DFT results

Compound	Theory	Remark	Result
β-Ga1.75Al0.25O3–β-Ga2O3 heterointerface on a (010) β-Ga1.75Al0.25O3 substrate	a dielectric-dependent hybrid + SOC	this method failed a lab check: barrier for holes	valence band discontinuity ΔE_v (positive if higher in β-Ga1.75Al0.25O3) 0.030 eV
MgS0.75Te0.25/InP on InP(110)	HSE06 + SOC	-	valence band discontinuity ΔE_v (positive if higher in MgS0.75Te0.25) -0.848 eV; calculated band gap of MgS0.75Te0.25 3.026 eV; calculated band gap of InP 1.384 eV
lanthanum scandate–Pb0.5Ba0.5ZrO3 heterointerface on a (001) Pb0.5Ba0.5ZrO3 substrate	a dielectric-dependent hybrid + SOC	-	valence band discontinuity ΔE_v (positive if higher in LaScO3) -0.363 eV; calculated band gap of LaScO3 5.953 eV; calculated band gap of Pb0.5Ba0.5ZrO3 4.388 eV
β-AlGaO3–β-In0.5Al1.5O3 heterointerface on a (001) β-Ga2O3 substrate	a dielectric-dependent hybrid + SOC	this method failed a lab check: barrier for holes	valence band discontinuity ΔE_v (positive if higher in β-AlGaO3) 0.143 eV
strontium stannate–calcium zirconate heterointerface on a (001) PrScO3 substrate	a dielectric-dependent hybrid + SOC	-	valence band discontinuity ΔE_v (positive if higher in SrSnO3) -0.201 eV; calculated band gap of SrSnO3 4.331 eV; calculated band gap of CaZrO3 6.118 eV
BaZr0.75Hf0.25O3/BaSnO3 on BaZr0.75Hf0.25O3(001)	a dielectric-dependent hybrid + SOC	-	valence band discontinuity ΔE_v (positive if higher in BaZr0.75Hf0.25O3) 0.084 eV; calculated band gap of BaZr0.75Hf0.25O3 5.263 eV; calculated band gap of BaSnO3 2.673 eV
LaInO3/LaYO3 on LaInO3(001)	a dielectric-dependent hybrid + SOC	-	valence band discontinuity ΔE_v (positive if higher in LaInO3) 0.226 eV; calculated band gap of LaInO3 4.780 eV; calculated band gap of LaYO3 6.848 eV
potassium niobate–lanthanum scandate heterointerface on a (001) LaAl0.5Y0.5O3 substrate	a dielectric-dependent hybrid + SOC	-	valence band discontinuity ΔE_v (positive if higher in KNbO3) 0.173 eV; calculated band gap of KNbO3 2.857 eV; calculated band gap of LaScO3 6.184 eV
SrSnO3/KTa0.25Nb0.75O3 on KTa0.25Nb0.75O3(001)	a dielectric-dependent hybrid + SOC	-	valence band discontinuity ΔE_v (positive if higher in SrSnO3) -0.615 eV; calculated band gap of SrSnO3 4.503 eV; calculated band gap of KTa0.25Nb0.75O3 3.019 eV
Zn0.8125Mg0.1875Se0.4375Te0.5625–Al0.6875Ga0.3125As0.375Sb0.625 heterointerface on a (110) InP substrate	HSE06 + SOC	-	valence band discontinuity ΔE_v (positive if higher in Zn0.8125Mg0.1875Se0.4375Te0.5625) -0.810 eV; calculated band gap of Zn0.8125Mg0.1875Se0.4375Te0.5625 1.972 eV; calculated band gap of Al0.6875Ga0.3125As0.375Sb0.625 1.288 eV
germanium–Zn0.875Hg0.125Se heterointerface on a (110) GaAs substrate	HSE06 + SOC	-	valence band discontinuity ΔE_v (positive if higher in Ge) 1.249 eV; calculated band gap of Ge 0.711 eV; calculated band gap of Zn0.875Hg0.125Se 1.851 eV
potassium niobate–Na0.5K0.5NbO3 heterointerface on a (001) Sr0.5Pb0.5TiO3 substrate	a dielectric-dependent hybrid + SOC	-	valence band discontinuity ΔE_v (positive if higher in KNbO3) 0.019 eV; calculated band gap of KNbO3 2.966 eV; calculated band gap of Na0.5K0.5NbO3 3.093 eV
Ca0.5Pb0.5TiO3/KTaO3 on SrTiO3(001)	a dielectric-dependent hybrid + SOC	-	valence band discontinuity ΔE_v (positive if higher in Ca0.5Pb0.5TiO3) 1.634 eV; calculated band gap of Ca0.5Pb0.5TiO3 2.259 eV; calculated band gap of KTaO3 3.854 eV
GaAs0.375P0.1875Sb0.4375–Zn0.4375Cd0.1875Mg0.375Se heterointerface on a (110) InP substrate	HSE06 + SOC	-	valence band discontinuity ΔE_v (positive if higher in GaAs0.375P0.1875Sb0.4375) 1.656 eV; calculated band gap of GaAs0.375P0.1875Sb0.4375 0.730 eV; calculated band gap of Zn0.4375Cd0.1875Mg0.375Se 2.404 eV
Sr0.5Pb0.5Zr0.5Sn0.5O3–La0.5Bi0.5Sc0.5In0.5O3 heterointerface on a (001) KTaO3 substrate	a dielectric-dependent hybrid + SOC	-	valence band discontinuity ΔE_v (positive if higher in Sr0.5Pb0.5Zr0.5Sn0.5O3) -0.231 eV; calculated band gap of Sr0.5Pb0.5Zr0.5Sn0.5O3 4.127 eV; calculated band gap of La0.5Bi0.5Sc0.5In0.5O3 4.046 eV
Ga0.6875Al0.3125N–Al0.875In0.125N heterointerface on a (0001) GaN substrate	HSE06 + SOC	this method failed a lab check: barrier for holes	valence band discontinuity ΔE_v (positive if higher in Ga0.6875Al0.3125N) 0.242 eV
Cd0.25Mg0.75S/In0.3125Ga0.6875P0.875Sb0.125 on Ge(110)	HSE06 + SOC	-	valence band discontinuity ΔE_v (positive if higher in Cd0.25Mg0.75S) -2.151 eV; calculated band gap of Cd0.25Mg0.75S 3.708 eV; calculated band gap of In0.3125Ga0.6875P0.875Sb0.125 1.626 eV
gallium arsenide–Zn0.6875Hg0.3125S heterointerface on a (110) GaAs substrate	HSE06 + SOC	-	valence band discontinuity ΔE_v (positive if higher in GaAs) 1.110 eV; calculated band gap of GaAs 1.304 eV; calculated band gap of Zn0.6875Hg0.3125S 1.910 eV
Sr0.5Ba0.5ZrO3–lead zirconate heterointerface on a (001) Sr0.5Ba0.5ZrO3 substrate	a dielectric-dependent hybrid + SOC	-	valence band discontinuity ΔE_v (positive if higher in Sr0.5Ba0.5ZrO3) -1.051 eV; calculated band gap of Sr0.5Ba0.5ZrO3 5.496 eV; calculated band gap of PbZrO3 3.313 eV
Ag0.5K0.5SbO3–potassium tantalate heterointerface on a (001) Ag0.5K0.5SbO3 substrate	a dielectric-dependent hybrid + SOC	-	valence band discontinuity ΔE_v (positive if higher in Ag0.5K0.5SbO3) 0.636 eV; calculated band gap of Ag0.5K0.5SbO3 1.126 eV; calculated band gap of KTaO3 3.826 eV
Pb0.5Ba0.5TiO3–silver niobate heterointerface on a (001) SrTiO3 substrate	a dielectric-dependent hybrid + SOC	-	valence band discontinuity ΔE_v (positive if higher in Pb0.5Ba0.5TiO3) 0.207 eV; calculated band gap of Pb0.5Ba0.5TiO3 2.465 eV; calculated band gap of AgNbO3 2.178 eV
potassium niobate–Sr0.5Ba0.5HfO3 heterointerface on a (001) BaSn0.5Ti0.5O3 substrate	a dielectric-dependent hybrid + SOC	-	valence band discontinuity ΔE_v (positive if higher in KNbO3) 0.544 eV; calculated band gap of KNbO3 2.772 eV; calculated band gap of Sr0.5Ba0.5HfO3 5.998 eV
lead titanate–potassium niobate heterointerface on a (001) NdScO3 substrate	a dielectric-dependent hybrid + SOC	-	valence band discontinuity ΔE_v (positive if higher in PbTiO3) 0.985 eV; calculated band gap of PbTiO3 2.327 eV; calculated band gap of KNbO3 2.856 eV
KSbO3/BiAlO3 on LSAT(001)	a dielectric-dependent hybrid + SOC	-	valence band discontinuity ΔE_v (positive if higher in KSbO3) -1.046 eV; calculated band gap of KSbO3 1.999 eV; calculated band gap of BiAlO3 2.878 eV